| formula | system | method | remark | result |
|---|---|---|---|---|
| hexagonal BN | diffusion of interstitial Au, q=+1 | DFT (r2SCAN) | - | energy barrier for migration within the (0 0 1) plane 0.24 eV |
| YF3 | Li migration by the interstitial mechanism, orthorhombic, charge +1 | DFT (r2SCAN) | this method missed its lab check | [0 1 0] migration barrier 1.10 eV |